Simulation summary

compound  space group  case  functional  result
Co3Pd  Pmmn  on the lattice of Co3Ni  PBEsol  calculated band-gap energy 0.00 eV
Y₃RuGa₃Ge₂  P6̄2m  -  r²SCAN  electronic DOS in a window of about ±0.2 eV centered on the Fermi energy 0.286 states/eV per atom